At the HSE06 level, W on Hf's site next to interstitial O in HfZrO4 (space group Pc) (polar orthorhombic phase, Hf and Zr in alternate (001) planes, charge +1, spin 1/2, about C1 symmetry, nucleus: Zr with 8 O at 2.13 to 2.46 Å, 4.4 Å from the atom with the most spin) (remark: hardly checked against measurements for such a metal; this charge is never the stable one; the isotropic part lacks core polarization) shows an anisotropic component (A∥ − A_iso)/2 of the ⁹¹Zr hyperfine tensor of -2.54 MHz.
At the HSE06 level, a Br dopant on a Se site in Zn3MgSe4 (space group P-43m) (chemically ordered alloy) (remark: this method missed its lab check) shows a highest stable charge state of 1 e and a minimum stable charge state of 0.00 e.
At the r2SCAN+rVV10//rev-vdW-DF2 level, the reaction Al(CH3CH(CH2)CH3)(iPr-amd)* → Al(CH3CH(CH2)CH3)* + iPr-amd* on Al/Cu-terminated θ-CuAl2(101) (iPr-amd: N,N'-diisopropylacetamidinate) (remark: the same calculation in rev-vdW-DF2 missed its lab check; the barrier may be too low, as DFT didn't follow the whole path) shows an E_TS − E_IS, with the adsorbed reactant as initial state of 1.30 eV.
At the r2SCAN level, an ordered alloy with Mn on 1 of 16 Cu sites in Cu (copper) (space group Fm-3m) (neutral Cu15Mn cell of space group Im-3m, uniaxial tension along [110], other stress components relaxed) shows a transverse strain ε_⊥ orthogonal to [001] and the load under an applied tensile strain of 8.1% of 2.1 %, a transverse strain ε_⊥ orthogonal to [001] and the load under an applied tensile strain of 8.8% of 2.4 % and a transverse strain ε_⊥ orthogonal to [001] and the load under an applied tensile strain of 10% of 3.2 %.
According to PBEsol ΔSCF on r2SCAN+rVV10 geometries, a C atom (in C2H6N; bonded to 3 H and N; one of 2 alike) of the adsorbed product of the step Hf(NMe2)4 → Hf(NMe2)3* + NMe2* on W(110) with one threefold-site O atom per two top-layer W atoms (2×1 periodicity) (areal coverage of 0.88 per square nanometer) (remark: its lab check passed, but had no case like this; the product may have lower forms) has a C 1s BE (vs. E_F, one-point calibration to experiment) of 285.21 eV.
According to r2SCAN+rVV10, the etch step (*Ge)2(*GeH)Ge• + HCl(g) → (*Ge)2(*GeH)GeCl + H(g) (the dangling bond taking Cl from HCl) on Ge(100)-(2×1), with one H on each dimer atom (1.28 nm² cell) (remark: not checked against measurements) has a binding energy of the reactant to the surface (negative if bound) of -0.23 eV, an energy of reaction for infinitely separated reactants and products of 0.79 eV, a final-state energy relative to the separated reactants (products still adsorbed) of 0.76 eV and an energy required to desorb the volatile reaction product of 0.02 eV.
According to r2SCAN, an O atom (bonded to 2 Ga and 1 Zn; 3.93 Å from the defect) at an O vacancy holding one H (charge +1; as H on metal; the missing O was bonded to 1 In, 1 Ga and 2 Zn; nearest metals Zn at 1.9 Å, Zn at 2.0 Å, Ga at 2.4 Å, In at 2.4 Å and Zn at 2.9 Å) in amorphous In-Ga-Zn oxide (In:Ga:Zn = 1:3:6) (remark: such values missed their lab check; a learned potential made the glass) has a NQCC C_Q for ¹⁷O of 4.67 MHz and an electric-field-gradient (EFG) asymmetry η of 0.82.
According to r2SCAN on r2SCAN+rVV10 geometries, a free-standing (0001) film of 6 cation layers cut from wurtzite (P63mc) ZnO (2×2 cell, with 2 × (NH2⁻ added on the positive face and H⁺ added on the negative face) per 36 Å² cell) (remark: not checked against measurements; the bare film is only metastable) has an adsorption energy ΔE_ads of NH3 on the bare slab, normalized per pair of surface charges added (negative if stabilizing) of -2.706 eV.
According to r2SCAN, an H interstitial near where Si3N4 meets the (1-100) face of GaN (3.4 Å into the amorphous Si3N4 from interface 2, bonded to 1 N at charge +1, bonded to 1 Si at charge -1, Fermi level at the VBM of GaN, against H2 molecules) (remark: one site in one model; not converged with the cell's size; not checked against measurements) has a formation energy (q = +1) of -2.65 eV.
According to HISS, the C-for-Si substitution in the near-interface region of the Al2O3/4H-SiC(0001) stack (1.0 Å into the 4H-SiC from interface 1, the Si face, (0001), of 4H-SiC against Al2O3, at a site bonded to 3 C + 1 O, Fermi level at the VBM of 4H-SiC, against graphite and Si) (remark: one site in one model; includes a wider rearrangement of the stack; not checked against measurements) has a formation energy (q = +2) of 3.93 eV, a formation energy (q = 0) of 4.38 eV and a formation energy (q = -1) of 8.37 eV.
According to r2SCAN, a Ga atom (bonded to 4 O and 1 H; to 4 O without the defect; 1.76 Å from the defect) at interstitial H (charge -1; as H on metal; nearest metals Zn at 1.6 Å, Ga at 1.8 Å, Zn at 2.9 Å, Ga at 3.0 Å and Ga at 3.3 Å) in amorphous 1:1:2 indium-gallium-zinc oxide (remark: such values missed their lab check; a learned potential made the glass; usually not the lowest form at this charge; includes a lasting rearrangement of the glass) has a C_Q (e²qQ/h) of ⁷¹Ga of -10.8 MHz and an electric-field-gradient (EFG) asymmetry η of 0.25.
At the CCSD(T)//ωB97X-D3(BJ) level, the gas-phase dissociation Ru(allyl)(CO)2 → Ru(allyl)(CO) + CO (remark: not checked against measurements) shows a bond dissociation energy at 0 K of 2.02 eV.
At the HSE06 on r2SCAN geometries level, a Ga atom (bonded to 4 O; 3.54 Å from the defect) at interstitial H (charge +1; as a hydroxyl; nearest metals Ga at 2.4 Å, Ga at 2.4 Å, Ga at 2.8 Å, Ga at 3.0 Å and Ga at 3.3 Å) in amorphous form of Ga2O3 (remark: such values missed their lab check; a learned potential made the glass) shows a C_Q (e²qQ/h) of ⁷¹Ga of -14.3 MHz.
According to r2SCAN on r2SCAN+rVV10 geometries, intact adsorbed SiH3(NMe2) on bare Al(111) (coverage 0.91 per nm²) has a work function with the adsorbate present of 3.14 eV.
According to G0W0@ωB97X-D3(BJ)//ωB97X-D3(BJ), gaseous imidazole has an ionization energy of occupied level 7, counted from the highest, degenerate levels grouped of 18.9 eV and an ionization energy of occupied level 8, counted from the highest, degenerate levels grouped of 19.6 eV.
At the HSE06 on r2SCAN geometries level, an In atom (bonded to 7 O; 2.95 Å from the defect) at interstitial H (charge -1; as H on metal; nearest metals Zn at 1.6 Å, In at 1.9 Å, Ga at 2.8 Å, In at 2.9 Å and Ga at 3.0 Å) in amorphous In-Ga-Zn oxide (In:Ga:Zn = 4:1:1) (remark: such values missed their lab check, which had only other elements; a learned potential made the glass; usually not the lowest form at this charge; includes a lasting rearrangement of the glass) shows a quadrupole coupling constant C_Q of ¹¹⁵In of 249 MHz.
At the r2SCAN+rVV10//rev-vdW-DF2 level, SiH2Cl2(a) → SiHCl2(a) + H(a) on Si-terminated NiSi2(111) predosed to a coverage of 15.6 Ni atoms/nm² (A = 1.15 nm²) (remark: not checked against measurements; an adsorbed state may be short-lived; it may split as it lands) shows a ΔE of reaction with adsorbates at infinite separation of -0.08 eV.
At the HSE06-D3(BJ)//r2SCAN+rVV10 level, the etch step (*Ge)GeH3 + *Ge-H → *Ge + *Ge + GeH4(g) (GeH4 leaving, with a neighbour's H; once the site has reacted with 2 H2) on H-terminated Si0.5Ge0.5(100)-(2×1) with one H per dimer atom (in-plane cell area of 1.22 nm²) (remark: its k-points omit Γ, so the gap may be too wide; may include the relief of strain in an etched pit; one random arrangement of the alloy) shows a computed thin-slab band gap including surface states after the reaction step and removal of any gaseous product of 0.98 eV, a vacuum-referenced energy of the slab's highest occupied state after reaction and desorption of any volatile product of -5.34 eV and a vacuum-referenced energy of the slab's lowest unoccupied state after reaction and desorption of any volatile product of -4.36 eV.
At the PBEsol + harmonic transition-state theory on rescaled r2SCAN geometries and vibrations level, Cl_{i} diffusion in TaB2 (tantalum diboride) (space group P6/mmm) (fast-diffusion direction, little anisotropy, 1 bar Cl2 atmosphere, dilute-limit model excluding compound formation) (remark: not checked against measurements; the real crystal is probably full of vacancies, unlike this ideal one; the small cell strains the interstitial, raising its energy; the small cell strains the saddle, raising its energy) shows a log₁₀ of the permeability Φ (atoms m⁻¹ s⁻¹) at 100 °C of -143.3, a log₁₀ of the permeability Φ (atoms m⁻¹ s⁻¹) at 400 °C of -71.8 and a log₁₀ of the permeability Φ (atoms m⁻¹ s⁻¹) at 800 °C of -38.7.
At the r2SCAN ΔSCF on r2SCAN+rVV10 geometries level, a Zr atom (in Cl3Zr; bonded to 3 Cl, and to 3 O of the surface) of reacted ZrCl4 (split into Cl3Zr (on O) and Cl (with no bond to the surface)) on Si(111), with one OH on each top Si atom (coverage 0.87 per nm²) (remark: not checked against measurements; an idealized termination; other products may be lower; less sure for a transition metal in a compound) shows an initial-state contribution to the Zr 3d5/2 core-level shift relative to Zr bonded to 4 Cl in gas-phase ZrCl4 of -0.81 eV.
At the RPBE//rev-vdW-DF2 level, CCHNH(ads) on CoSi2(110) with Co/Si termination (remark: the same calculation in rev-vdW-DF2 missed its lab check) shows a formation energy referenced to gas-phase CH4, NH3 and H2 of 3.62 eV.
According to RPBE//rev-vdW-DF2, the bond-scission step SiI3N(C(CH3)(NCH3))(CH3)* -> SiI2N(C(CH3)(NCH3))(CH3)* + I* on Ni/Si-terminated NiSi(010) in the b < a < c axis setting (remark: may include a sideways shift of the top layer, which this method favours) has an apparent activation energy relative to the gas-phase reactant of 0.44 eV.
At the r2SCAN molecular dynamics level, a recoiling Al atom in AlF3 (aluminium trifluoride) (α-AlF3 structure, struck atom bonded to 6 F, 176-atom cell, T = 0 K, recoil along [-0.28 1 -0.72 -0.28] (four-index hexagonal axes), 24° off the nearest bond vector, passing 0.8 Å from the F atom 1.6 Å ahead) (remark: not checked against measurements; a lower window of damage may have been missed; from the kinematics of one head-on collision with a free atom) shows a minimum hydrogen ion kinetic energy to reach the recoil threshold for any stable defect of 510 eV, a minimum helium ion kinetic energy to reach the recoil threshold for any stable defect of 157 eV, a minimum boron ion kinetic energy to reach the recoil threshold for any stable defect of 86.7 eV, a minimum fluorine ion kinetic energy to reach the recoil threshold for any stable defect of 73.0 eV, a minimum argon ion kinetic energy to reach the recoil threshold for any stable defect of 73.6 eV and a minimum arsenic ion kinetic energy to reach the recoil threshold for any stable defect of 90.9 eV.
At the r2SCAN level, boron at the coincidence interface of copper (111) with silicon-terminated 3C-SiC(111) (areal solute density 1/0.72 nm⁻², commensurate 13:9 surface cells, θ = 13.9°, ε(SiC) = -1.4%, -1.4%) (remark: this method missed its lab check; an idealized interface, with no sites tried inside the SiC; the conductor would break within itself first) shows a Δ(2γ_int) per solute atom in the Rice-Wang model, solute on the Cu fracture surface (negative = embrittling) of 0.66 eV and a segregation-induced change in ideal work of fracture per unit area, solute ending up on the Cu fracture surface of 0.15 J/m2.
According to r2SCAN-D4//ωB97X-D3(BJ), the ligand redistribution TaH(CH3)3Cl(g) + BH3(g) → TaH2(CH3)3(g) + BH2Cl(g) (remark: not checked against measurements) has a H(products) − H(reactants) at 298 K of 80.0 kJ mol⁻¹.
According to optB88-vdW//rev-vdW-DF2, the reaction Mo(N(CH3)2)4* → Mo(CH3NCH2)(N(CH3)2)3* + H* on Mo(321) precovered with 3.0 N(CH3)2 per nm² (A = 1.67 nm²) (remark: the same calculation in rev-vdW-DF2 missed its lab check on clean surfaces' barriers) has an E_TS − E_IS, with the adsorbed reactant as initial state of 0.56 eV, an apparent activation energy relative to the gas-phase reactant of -1.53 eV and a transition-state destabilisation relative to the clean surface, both energies referenced to the gas (positive = less stable) of 2.21 eV.
At the ωB97M-V//r2SCAN+rVV10 level, the reaction Ga* + 3 F* + 2 SiI4(g) → GaFI2(g) + 2 SiFI3(g) at the added Ga atom (originally bonded to 6 F) on (01-12) GaF3 with one additional GaF3 unit (cell area 2.01 nm²) (remark: r2SCAN+rVV10 missed its lab check on which materials etch) shows a ΔE_rxn per atom removed (overall reaction) of 0.45 eV.
At the HSE06 level, Ba on Sr's site in Aurivillius-phase SrBi2Ta2O9 (space group Cmc21) (remark: this charge state isn't settled) shows a nearest-neighbour Ba–O distance, charge state +2 of 2.60 Å and a distance of the Ba atom from the lattice site, charge +2 of 0.08 Å.
At the r2SCAN+rVV10 level, Mn-doped wurtzite ZnO with Mn on 33.3% of cation sites (zero stress, one Zn32Mn16O48 special quasirandom structure (SQS)) (remark: an electronic state is unsure) shows a volume per cation of 24.37 Å3, an axial ratio c/a of 1.605, a mean wurtzite u value of 0.3807 and a total spin magnetic moment per cell, from a ferromagnetic starting configuration of 80 μB.
At the HSE06 level, carbon substituting for oxygen together with added hydrogen near the amorphous SiO2/amorphous InGaZnO4 interface (at a depth of 6.4 Å in amorphous InGaZnO4 from interface 2) (remark: one site in one model; its depth differs with its charge) shows a net spin moment, q = +6 of 1 μB and a largest atomic Hirshfeld spin population, on O, charge state +6 of 0.65 μB.
According to PBEsol ΔSCF on r2SCAN+rVV10 geometries, an Al atom (bonded to O and 2 C, and to O of the surface) of intact adsorbed AlMe2(OiPr) on clean m-HfO2(-111) (areal coverage of 0.76 per square nanometer) (remark: not checked against measurements) has a ΔE_b(Al 2p3/2) relative to the Al site with bonds to O and 2 C in an isolated Me2Al(OiPr) molecule of -1.20 eV.
At the r2SCAN+rVV10 level, ZrO2:Ho (Pca2₁, 18.8% cation-site substitution, 4.69% of O sites vacant for charge balance) (zero stress, one Zr26Ho6O61 special quasirandom structure (SQS)) (remark: not checked against measurements; the polar phase is strongly distorted; a more distorted form of the stress-free polar phase is lower) shows a mean high-frequency relative permittivity of 4.82.